Simulation summary

Q: What does DD-PBE0 on r²SCAN geometries give for cobalt interstitial in amorphous HfAl2O5 (in charge state 0, mean value across supercells) (remark: not checked against measurements; a learned potential made the glass; charge or spin leaves the guest in some cells; an electronic state is unsure)?
A: The barrier to diffuse 10 Å from its lowest-energy site is 2.41 eV.

Q: What does r2SCAN meta-GGA give for a Ga atom (bonded to 4 O; 3.34 Å from the defect) at an O vacancy (charge +2; the missing O was bonded to 3 In and 1 Ga; nearest metals In at 2.4 Å, Ga at 2.5 Å, In at 2.5 Å, In at 2.6 Å and Ga at 3.3 Å) in a-InGaO (In:Ga = 2:1) (remark: not checked against measurements; a learned potential made the glass; includes a lasting rearrangement of the glass; without the cell's charged background, about 0.2 eV higher per unit of positive charge; with the core hole its sign may differ)?
A: The initial-state contribution to the Ga 1s binding energy shift from the average over Ga atoms in the defect-free film is 0.20 eV and the initial-state Ga 1s core-level binding energy shift relative to the same atom in the defect-free structure is 0.15 eV.